amorphous 1:3:6 indium-gallium-zinc oxide, Ga atom (bonded to 5 O; 2.79 Å from the defect) at interstitial H (charge -1; as a hydroxyl; nearest metals Zn at 2.5 Å, Zn at 2.6 Å, Zn at 2.7 Å, Ga at 2.8 Å and Ga at 2.8 Å); HSE06 on r2SCAN geometries (remark: such values missed their lab check; a learned potential made the glass; metals trap two of the electrons, and in HSE06 such forms are almost never as stable as charge +1); ⁷¹Ga C_Q: -13.9 MHz
As-for-Si substitution at the (101) twin interface in MnP-type NiSi, solute replacing Si at 0.3 Å from the GB plane, coverage of 1 atom per 1.01 nm²; r2SCAN (remark: not checked against measurements); energy of the segregated solute minus that of the solute on a substitutional site in bulk NiSi: -0.25 eV